DFT results

Within PBE, Ga8P7Sb (Cm, No. 8) is found to have a mean distance from the Ga site to its 4 nearest neighbours of 2.423 Å.
Within LDA, ZnSnO2 (P21/m, No. 11) is found to have a hole mass (harmonic mean over directions) of 1.216 m_e.
Within PBE, La3InC (Pm-3m, No. 221) is found to have a density of states within about 0.2 eV of the Fermi level of 0.718 states/eV per atom, a shear modulus (Hill average) of 36.57 GPa, a Young's modulus (Hill average) of 90.17 GPa, an elastic constant C11 of 106.7 GPa, an elastic constant C12 of 31.06 GPa and an elastic constant C44 of 35.75 GPa.
Within PBEsol, alpha-magnesium orthosilicate (uniaxial [100] strain of +1.6%, laterally clamped) is found to have an electron effective mass of 0.40 electron masses.
CuAu-ordered Ga2PAs (P-4m2) was studied in PBEsol, where its elastic constant C44 equals 58.12 GPa, its Poisson's ratio (Hill average) equals 0.256, its Vickers hardness (empirical estimate) equals 6.932 GPa, its longitudinal speed of sound in a polycrystal equals 5.469 km/s, its transverse speed of sound in a polycrystal equals 3.133 km/s and its elastic Debye temperature equals 371.1 K.
WCrO6 (P4/mmm) (-3% biaxial strain in the (001) plane, other dimensions held) was studied in PBE, where its magnetic moment equals 0.02 μB per atom.
SnGeSi2O8 (P3, No. 143) was studied in MACE-MPA-0 (machine-learned potential), where its volume equals 18.4 Å³ per atom.
CoNi3B2 (Fmm2, No. 42) was studied in WC, where its magnetic moment equals 0.12 μB per atom.
Within PBE+D3(BJ), WReSe4 (Cm) (-0.8% biaxial strain in the (100) plane) is found to have a longest distance from Re to its first shell of neighbours of 2.533 Å and a strain normal to the (100) plane of 0.595 %.
Within PBEsol, cubic perovskite CsHgF3 (-1.2% (001) biaxial strain) is found to have a computed smallest direct gap of 2.640 eV.
Within PBEsol, CoFe (R-3m, No. 166) is found to have a formation energy of 0.07 eV per atom.
Within PBEsol, SnSiGe2 (I-42d) (-1% biaxial strain in the (001) plane) is found to have a strain normal to the (001) plane of 0.848 %.
Within revPBE, PtNiGe2 (Pmc21, No. 26) (ε_[010] = +2.4%, uniaxial) is found to have a density of states within about 0.2 eV of the Fermi level of 0.302 states/eV per atom.
gamma-TiCu (+1.5% (001) biaxial strain) was studied in PBEsol (remark: doubtful), where its longest distance from Ti to its first shell of neighbours equals 3.128 Å.
Within PBE+D3, Al3InP4 (P-43m, No. 215) (-0.5% (001) biaxial strain) is found to have a computed band gap of 1.77 eV.
HfZrN2 (P-3m1, No. 164) was studied in r²SCAN, where its density equals 10.07 g/cm³, its mean distance to the nearest neighbour equals 2.282 Å, its lattice constant a equals 3.170 Å, its lattice constant c equals 5.640 Å and its mean distance from the Zr site to its 6 nearest neighbours equals 2.371 Å.